First-principles data

According to PBEsol, MnCo7 intermetallic (space group P4/mmm) has a ΔE_f of 0.1 eV atom⁻¹.

According to MACE-MPA-0 (machine-learned potential), potassium bismuth titanium oxide (KBiTi2O6) (space group I-42m) has a ΔE_f of -2.5 eV atom⁻¹.

At the TPSS level, strontium bismuth tantalum oxide (Sr2BiTaO6) (space group I4/m) (remark: doubtful: it includes the strain energy of another functional's geometry) shows a ΔE_f of -2.6 eV atom⁻¹.

At the SevenNet-l3i5 (machine-learned potential) level, palladium bismuth sulfide (PdBi2S6) (space group C2/m) (remark: doubtful: it includes the strain energy of another functional's geometry) shows a ΔE_f of -0.2 eV atom⁻¹.

According to PBE+D3(BJ), molybdenum zirconium sulfide (MoZrS4) (space group P-6m2) has a ΔE_f of -1.1 eV atom⁻¹.

According to PBE, hafnium zirconium titanium oxide (Hf2ZrTiO8) (space group R3m) (remark: doubtful: it includes the strain energy of another functional's geometry) has a ΔE_f of -3.2 eV atom⁻¹.

At the MACE-MPA-0 (machine-learned potential) level, AuSbTe2 (space group R-3m) shows a ΔE_f of -0.1 eV atom⁻¹.

At the PBE level, Ca2TiMnO6 (space group P4/mmm) (remark: not the ground state; doubtful: it includes the strain energy of another functional's geometry) shows a ΔE_f of -2.7 eV atom⁻¹.

At the PBE level, titanium tantalum tungsten nitride (TiTaW2N4) (space group P3m1) shows a ΔE_f of -0.6 eV atom⁻¹.

According to PBEsol, tungsten tantalum nitride (WTaN2) (space group P3m1) has a ΔE_f of -0.5 eV atom⁻¹.

At the PBE+U level, rubidium potassium cobalt oxide (Rb2K2Co3O5) (space group P-1) shows a ΔE_f of -1.4 eV atom⁻¹.

According to PBEsol, TiVGe2Si2 (space group C2) has a ΔE_f of -0.5 eV atom⁻¹.

At the r²SCAN level, InPO4 (indium phosphate) (space group I4_1/amd) (remark: doubtful: it includes the strain energy of another functional's geometry) shows a ΔE_f of -2.3 eV atom⁻¹.

According to PBEsol, Ti4NbN5 (space group C2/m) has a ΔE_f of -1.8 eV atom⁻¹.

At the PBEsol level, lanthanum cobalt oxide (La2CoO4) (space group Cmce) (initial space group Cmc21) shows a ΔE_f of -2.7 eV atom⁻¹.

According to PBE, InGaAl4Sb6 (space group P3m1) has a ΔE_f of -0.1 eV atom⁻¹.

According to r²SCAN+D4, Au2Ga2SSe3 (space group P3m1) has a ΔE_f of -0.2 eV atom⁻¹.

According to WC, MgMnTe2 (space group P-3m1) (remark: not the ground state; doubtful: it includes the strain energy of another functional's geometry) has a ΔE_f of -0.4 eV atom⁻¹.

At the PBE level, niobium tungsten oxide (NbWO5) (space group I4mm) shows a ΔE_f of -2.3 eV atom⁻¹.

At the SCAN level, NbLi intermetallic (space group Pm-3m) shows a ΔE_f of 0.6 eV atom⁻¹.

At the PBE level, cadmium gallium arsenide (CdGa2As2) (space group Cmmm) (remark: doubtful: it includes the strain energy of another functional's geometry) shows a ΔE_f of 0.1 eV atom⁻¹.

According to r²SCAN, strontium zirconium lead oxide (Sr2ZrPbO6) (space group Pmm2) (remark: doubtful: it includes the strain energy of another functional's geometry) has a ΔE_f of -2.7 eV atom⁻¹.

At the LDA level, Ca2SbVO6 (space group I4/m) (remark: doubtful: it includes the strain energy of another functional's geometry) shows a ΔE_f of -2.5 eV atom⁻¹.

At the LAK level, Pb2GeSi (space group C2/m) shows a ΔE_f of 0.3 eV atom⁻¹.

At the PET-OMAD-S (machine-learned potential) level, ordered Cd0.8Hg0.2S (space group P3m1) shows a ΔE_f of -0.5 eV atom⁻¹.

According to PBEsol, SnO2 (tin dioxide) (space group P6_222) has a ΔE_f of -1.3 eV atom⁻¹. Experiment gives SnO2 (P42/mnm) a formation enthalpy of -577.6 kJ/mol (298 K).

At the vdW-DF level, NbP2 (space group I4/mmm) shows a ΔE_f of -0.4 eV atom⁻¹.

According to r²SCAN, lanthanum aluminum tantalum selenide (LaAlTa2Se8) (space group C2) has a ΔE_f of -1.0 eV atom⁻¹.

At the r²SCAN+rVV10 level, PtOTe (space group P3m1) shows a ΔE_f of -0.3 eV atom⁻¹.

According to r²SCAN, KGaF4 (potassium tetrafluorogallate) (space group I-4m2) (remark: doubtful: it includes the strain energy of another functional's geometry) has a ΔE_f of -2.9 eV atom⁻¹.

According to MACE-MPA-0 (machine-learned potential), RbCa4AsO3 (space group P-6m2) has a ΔE_f of -2.0 eV atom⁻¹.

According to r²SCAN, lead zinc sulfide (PbZnS2) (space group P3m1) (remark: doubtful: it includes the strain energy of another functional's geometry) has a ΔE_f of -0.7 eV atom⁻¹.